compound; symmetry; functional; remark; result
K2HgSiSe4; I-42m; hybrid DFT (HSE06); -; calculated band gap 2.77 eV
RhMgIn3; Pm-3m; PET-OMat-S (machine-learned potential); without LO-TO splitting; highest zone-center phonon frequency 249 cm-1